1. AlAs8Ga7 in F-43m, molybdenum dopant on an aluminum site, alloy with ordered site occupancies: r²SCAN shortest Mo–As bond length, q = +1 2.48 Å, magnitude of the Mo displacement from its lattice site for defect charge +1 0.05 Å, shortest Mo–As bond length, q = -1 2.43 Å, magnitude of the Mo displacement from its lattice site for defect charge -1 0.01 Å